At the transition-state theory on rev-vdW-DF2//r²SCAN+rVV10 level, trihydrido(trimethylamine)aluminium adsorbed on NH₂/NH-terminated amorphous Si₃N₄ (4.3 NH₂/nm², 4.3 NH/nm²) (simulation cell cross-section 1.16 nm²) (remark: not checked against measurements; one patch of a glass that a learned potential made; the slab has a lower form) shows an Arrhenius parameter Ea of molecular desorption at 250 °C of 0.89 eV, a log10 of the molecular desorption rate constant in s⁻¹ at 150 °C of 6.9, a log10 of the molecular desorption rate constant in s⁻¹ at 250 °C of 9.0, a log10 of the molecular desorption rate constant in s⁻¹ at 350 °C of 10.3 and a log10 of the molecular desorption rate constant in s⁻¹ at 450 °C of 11.3.
According to LAK on r²SCAN geometries, an O atom (neighbours Zn at 1.93 Å (which has 4 O), Zn at 1.93 Å (4 O), Ga at 1.97 Å (5 O), In at 2.34 Å (6 O); 2.74 Å from the defect) at interstitial H (charge 0; as H on metal; nearest metals Zn at 1.8 Å, Zn at 2.3 Å, In at 3.2 Å, Ga at 3.2 Å and In at 3.3 Å) in non-crystalline InGaZnO₄ (remark: a learned potential made the glass; the structure isn't a minimum in HSE06; this form is never the stable one in HSE06) has a site-projected s spin magnetisation (PAW sphere) of 0.002 electrons and a p contribution to the atom's net spin in its projector augmented-wave (PAW) sphere of 0.044 electrons.
According to ωB97M-V//ωB97X-D3(BJ), the gas-phase dissociative ionization e⁻ + GeH3(SiH3) → GeH2(SiH3) + H⁺ + 2 e⁻ (remark: not checked against measurements) has a thermodynamic threshold energy at 0 K of 16.89 eV.
At the ωB97X-D3(BJ) level, the reactant complex of the gas-phase ligand exchange SiH3N(CH3)2 + Zn(C2H5)2 → SiH2(CH2CH3)(N(CH3)2) + ZnH(C2H5) (S = 0) shows a scissile Si–H bond distance of 1.48 Å, a Si-H MBO (bond broken on reaction) of 0.95, a scissile Zn–C bond distance of 1.98 Å, a Zn-C MBO (bond broken on reaction) of 0.96, a distance between the Si and C atoms that become bonded in the reaction of 3.44 Å and a Mayer bond order of the new Si–C bond made by the reaction of 0.03.
According to ωB97M-V//ωB97X-D3(BJ), loss of Cl⁺ from gas-phase TaClBr₃⁺ leaving neutral TaBr₃ (remark: not checked against measurements; a ground state's spin is unsure) has a dissociation energy at 0 K of 10.34 eV.
According to optB88-vdW//rev-vdW-DF2, the reaction cyclo[C(CHCH2)CHCHCHCH]* + O* → cyclo[C(CHCH)CHCHCHCH]* + OH* on Mo(110) (remark: the same calculation in rev-vdW-DF2 missed its lab check) has an activation barrier from reactants adsorbed at infinite separation of 1.40 eV.
According to B2GP-PLYP-D3(BJ)//ωB97X-D3(BJ), the gas-phase ion-pair formation e⁻ + Rh(dmae) → Rh⁻ + dmae⁺ (rearranged) + e⁻ (dmae: 2-dimethylaminoethoxo) (remark: not checked against measurements; a ground state's spin is unsure; an atom's spin-orbit lowering may be too small) has a thermodynamic threshold energy at 0 K of 7.10 eV.
At the r²SCAN+rVV10//rev-vdW-DF2 level, Nb(CH₃NCH₂)(N(CH₃)₂)* on Si-terminated NbSi₂(101̄2) (remark: the same calculation in rev-vdW-DF2 missed its lab check) shows an E_form using solid Nb and CH₄, NH₃ and H₂ gases as references of 2.00 eV.
At the optB88-vdW//rev-vdW-DF2 level, the decomposition of surface-bound CH₃CHCH₂ to surface-bound CH₂CHCH₂ and hydrogen adatom on Rh(211) (remark: the same calculation in rev-vdW-DF2 missed its lab check) shows an activation energy from the adsorbed reactant of 0.23 eV and a transition-state energy referenced to the vapor-phase reactant of -1.41 eV.
At the DD-PBE0 on HSE06 geometries level, a vacancy of Ga next to a vacancy of P in zinc-blende GaP [F-43m] (charge -3, spin 1/2, about Cs symmetry, nucleus: Ga with 3 P at 2.42 to 2.53 Å and 1 Ga at 2.82 Å, 3.46 Å from the atom with the most spin, mean of 2 alike) (remark: the isotropic part lacks core polarization) shows an isotropic hf interaction constant a of ⁶⁹Ga of 259 MHz and a dipolar hyperfine coupling T(⁶⁹Ga) (A∥ = A_iso + 2T) of 9.37 MHz.
At the LAK level, an N vacancy in a stack of monoclinic HfO2(010) between TiN(001) electrodes with 3.7 more O per nm² (in the electrode's outer plane at interface 1, at a site bonded to 5 Ti, 9.4×10¹³ per cm²) (remark: one site in one model; only its sign was checked against measurements) shows a ΔSBH for electrons (positive = increase in effective work function) of 0.09 eV.
At the r²SCAN+rVV10 level, the reaction Hf(OiPr)4 → Hf(OiPr)3* + OiPr* (Hf(OiPr)4 = tetraisopropoxohafnium) at a full inhibitor layer of butanethiol (bound by BuSH → C4H9* + S* + ½ H2; 2.7 per nm²), less one molecule per cell, on bare (110) face of tungsten (simulation cell cross-section 1.48 nm²) (remark: an unconfirmed saddle; the inhibitors move aside, over an unknown barrier) shows a q_Bader of the reacting Hf atom at the transition state of 2.41 e and a q_Bader of the reacting O atom at the transition state of -1.16 e.
According to r2SCAN meta-GGA, an O atom (bonded to 2 In and 1 Ga; 3.33 Å from the defect) at an O vacancy (charge 0; the missing O was bonded to 2 In and 1 Ga; nearest metals Ga at 1.7 Å, In at 1.9 Å, In at 2.0 Å, Ga at 3.7 Å and In at 3.7 Å) in amorphous In-Ga oxide (In:Ga = 1:1) (remark: such values missed their lab check; a learned potential made the glass; the structure isn't a minimum in HSE06) has a nuclear quadrupole coupling constant C_Q of ¹⁷O of 3.86 MHz and a quadrupole asymmetry parameter η of 0.55.
At the B2GP-PLYP-D3(BJ)//ωB97X-D3(BJ) level, gaseous Fe(CO)2 (name: dicarbonyliron) (remark: not checked against measurements; the double hybrid and the other functionals disagree; spin-contaminated) shows a VEA of -0.07 eV.
According to r2SCAN meta-GGA, ZnO (P63mc) with Mg on 2.78% of the Zn sites (1.2×10²¹ cm⁻³) (periodic array of neutral dopants, at the undoped r2SCAN lattice, no spin-orbit coupling) (remark: not checked against measurements) has an energy shift of the top of the valence band on doping, with the cores of the host atoms lined up of -0.025 eV, a Bloch character retained by the valence band edge of 98 %, a Mg character of the VBM of 0.0 %, an energy shift of the bottom of the conduction band on doping, with the cores of the host atoms lined up of 0.040 eV, an unfolded weight at the conduction band edge Ec of 100 % and a Mg character of the CBM of 0.6 %.
According to ωB97M-V/SMD//B3LYP-D4, the nucleophilic cleavage by F⁻ of the Si–N bond in the Si(NH₂)₂(OH)-NHSiH₃ cluster model of Si3N4 in aqueous media (microsolvated by 3 extra waters, 1 mol/L etchant, associative route) (remark: this method missed its lab check) has a Gibbs free energy change from the separated reactants to the product complex at 25 °C of 13.5 kJ/mol.
At the r2SCAN meta-GGA level, polar orthorhombic (Pca21) HfO2 with Y on 6.25% of the cation sites and F on 3.12% of the anion sites (stress-free, one quasi-random Hf30Y2O62F2 cell, uniform polarization reversal with the polar and spacer layers swapping roles) (remark: not checked against measurements) shows a total energy change on polarization reversal with the dopant configuration frozen of 35.2 meV per formula unit and a Ps = ΔP/2 along the c axis of 49.1 μC/cm2.
According to HSE06 on r²SCAN geometries, an O atom (bonded to 1 In, 2 Ga and 1 Zn; 2.62 Å from the defect) at an O vacancy holding two H (charge +2; as one H on metal and a hydroxyl; the missing O was bonded to 2 In, 1 Ga and 1 Zn; nearest metals Zn at 2.0 Å, Ga at 2.1 Å, In at 2.5 Å, In at 2.9 Å and Ga at 3.2 Å) in amorphous InGaZnO_x (In/Ga/Zn molar ratio 1/2/1) (remark: such values missed their lab check; a learned potential made the glass) has a nuclear quadrupole coupling constant C_Q of ¹⁷O of 3.03 MHz.
According to r²SCAN+rVV10, the reaction O-H* + MoO2Cl2 → O-MoO2Cl* + HCl at a full inhibitor layer of iodoethane (bound by EtI + H* → C2H5* + HI; 4.5 per nm²), less one molecule per cell, on amorphous Al₂O₃ with 7.2 OH per 100 Å² of surface (simulation cell cross-section 1.11 nm²) (remark: not checked against measurements; one patch of a glass that a learned potential made; the slab has a lower form) has a transition-state energy referenced to the reactants at infinite separation of -0.43 eV, an Ea from the adsorbed state of 0.75 eV, a reaction energy to the adsorbed products, relative to the separated reactants of -0.80 eV and an overall energy change of reaction from isolated reactants to isolated products of -0.46 eV.
According to HSE06 on r²SCAN+rVV10 geometries, the polar AbA BcB configuration of parallel bilayer MoSe₂ (under -4% biaxial strain, stacking listed bottom to top, anions in uppercase) (remark: not checked against measurements) has a VBM at K relative to the vacuum level above of -5.568 eV, a VBM weight on layer 1 from the bottom of 0.00 %, a VBM weight on layer 2 from the bottom of 100 %, an E_CBM at wave vector 0.56 × ΓK w.r.t. the vacuum above the top surface of -3.848 eV, a share of the CBM partial charge density in layer 1 from the bottom of 55 % and a share of the CBM partial charge density in layer 2 from the bottom of 45 %.
At the optB88-vdW//rev-vdW-DF2 level, the reaction CoCp(CO)2(g) + 2 Al(CH3)2Cl(g) + 3 H2(g) → CoAl(s) + Al(CH3)Cl2(g) + CH3CHCH2(g) + C2H4(g) + 2 CO(g) + 2 CH3(g) + CH4(g) (remark: this method missed its lab check, putting depositions too far uphill) shows an E_elec(products) − E_elec(reactants) of 2.78 eV, a ΔG at 200 °C with each gas at 1 bar of 1.47 eV, a ΔG at 300 °C with each gas at 1 bar of 1.16 eV and a ΔG at 400 °C with each gas at 1 bar of 0.86 eV.
At the r²SCAN+rVV10 level, the reaction Cl(g) → Cl(surface) on aluminum (100) surface, bare before adsorption, with 9.4 × 10¹⁴ Cl atoms/cm² adsorbed (1.27 nm^2 surface supercell) (remark: this method missed its lab check; a rebuilt layer, which a real surface needn't reach) shows a mean differential reaction energy over the range from zero to this coverage of -3.71 eV.
According to HSE06 hybrid DFT, N on O's site in beta-Ga2O3 [C2/m] (on the O site with 3 Ga neighbours at a mean 1.91 Å, net spin 0 μB at charge +3 and 1 μB at charge +2, in a metastable form at charge +3) (remark: one charge is never the lowest (negative U); a lower electronic state was found; the host also self-traps holes; such energies were too low in their lab check) has an E_abs for hole photoemission to the valence band from q = +3 (vertical) of 2.19 eV.
According to DFT (PBEsol), Ca-doped polar orthorhombic Hf₀.₅Zr₀.₅O₂ (Pca2₁) with Ca on 9.38% of cation sites and charge-compensating vacancies on 4.69% of O sites (unstressed, one Zr₁₅Hf₁₄Ca₃O₆₁ SQS, +P to −P along the lowest unconstrained path located, 32 f.u. switched) (remark: not checked against measurements; a more distorted form of the stress-free polar phase is lower) has an energy barrier for polarization reversal of 0.5 meV per formula unit.